First-principles data

DFT (r2SCAN) run on GaN, phosphorus–gallium defect pair (P_N–Gaᵢ), Cs geometry, charge q = +3 finished: mean separation of the defect's phosphorus atom from 4 neighbouring gallium atoms = 2.260 Å, total magnetic moment (spin contribution) = 0 Bohr magnetons